Formula & Theory & Remark & Energy of the quintet relative to the singlet [kJ/mol] \\
\hline
gaseous [NiBr2]2 & PBE0-D3(BJ) & a ground state's spin is unsure & 2.2 \\